Ag2PdCr2O6 (C2/m) was studied in r2SCAN+U, where its hole mass (along a) equals 2.0 m_e, its hole mass (along b) equals 3.2 m_e and its hole mass (normal to the ab plane) equals 7.6 m_e.

YAl3Cl12 (P3_112) was studied in r2SCAN+rVV10, where its hole mass (in the ab plane) equals 32 m_e.

Within r2SCAN+rVV10, RbCdRuCl6 (C2) is found to have a hole mass (at 2° from c) of 5.1 m_e, a hole mass (at 2° from the normal to the bc plane) of 22 m_e and a hole mass (along b) of 31 m_e.

Within r2SCAN+U+rVV10, Li2MnI4 (I-42m) is found to have a hole mass (in the ab plane) of 2.2 m_e and a hole mass (along c) of 1.5 m_e.

Cs2KUSe4 (P2/m) was studied in r2SCAN+rVV10, where its hole mass (along c) equals 1.0 m_e, its hole mass (along b) equals 1.1 m_e and its hole mass (normal to the bc plane) equals 2.2 m_e.

La5Mo4O16 (P1) was studied in r2SCAN+U, where its hole mass (at 2° from [1−10]) equals 1.6 m_e and its hole mass (at 3° from [110]) equals 8.9 m_e.

Within r2SCAN+rVV10, Ag2AuNpCl8 (P-1) is found to have a hole mass (at 6° from [01−1]) of 5.0 m_e and a hole mass (at 25° from [1−10]) of 18 m_e.

NaLi2TlCl6 (R3) was studied in r2SCAN meta-GGA, where its hole mass (in the ab plane) equals 4.7 m_e and its hole mass (along c) equals 6.0 m_e.

V2Ir2GeSi (Pm) was studied in r2SCAN meta-GGA, where its hole mass (at 2° from [101]) equals 0.93 m_e and its hole mass (across that direction) equals 0.98 m_e.

LuOCl (R-3m) was studied in r2SCAN+rVV10, where its hole mass (in the ab plane) equals 3.6 m_e and its hole mass (along c) equals 1.4 m_e.

Within r2SCAN+rVV10, K2Ca2BiP (P4mm) is found to have a hole mass (in the ab plane) of 1.2 m_e.

perovskite TlNiO3 was studied in r2SCAN+U, where its hole mass (at 6° from the normal to the ab plane) equals 7.2 m_e and its hole mass (across that direction) equals 0.54 m_e.